First-principles data

compound	space group	case	theory	volume [Å³ per atom]
CsLaTe₂	R3m	-	DFT-r2SCAN	44.1
Ge₂In₂La	P3̄m1	-	DFT-HSE06	26.0
Ge₄Hf₄PdPt₃	P4̄3m	-	AM05	18.7
SnGe	P3m1	at 1.5 GPa	DFT-PBEsol	28.0